Calculated properties

| Formula | Symmetry | Functional | Result |
|---|---|---|---|
| GeSiON2 | P21, No. 4 | r2SCAN shifted to the HSE06 gap | refractive index (589 nm, 28° from c) 1.79; refractive index n at 55° from [100] (λ = 589 nm) 1.86; n (E ∥ b, λ = 589 nm) 1.88 |
| ferrous thiocyanate | C2/m, No. 12 | r2SCAN+rVV10 shifted to the HSE06 gap | refractive index (589 nm, nearly ⊥ ab plane) 1.84; n (E ∥ b, λ = 589 nm) 1.93; refractive index n at 7° from [100] (λ = 589 nm) 2.70 |
| NaCuHf2Se5 | Cmcm, No. 63 | r2SCAN shifted to the HSE06 gap | RI at 589 nm (along a) 3.38; n (E ∥ b, λ = 589 nm) 2.89; RI at 589 nm (along c) 3.58 |
| LiCaAlH6 | P-31c, No. 163 | r2SCAN shifted to the HSE06 gap | refractive index at 589 nm (E ⊥ c) 1.91; RI at 589 nm (along c) 1.89 |